{"compound": "Co2CsP2", "space_group": "I4/mmm", "method": "r2SCAN+rVV10", "ρ [g/cm^3]": 5.38, "signed distance to the hull of all other phases (positive above) [meV/atom]": -76, "cohesive energy [eV atom⁻¹]": 4.16, "electronic density of states at the Fermi level N(EF) [per eV per atom]": 0.33}
{"compound": "Au11Ba5Cs2Sn2", "space_group": "R-3m", "method": "GGA-PBE", "calculated band gap [eV]": 0.00}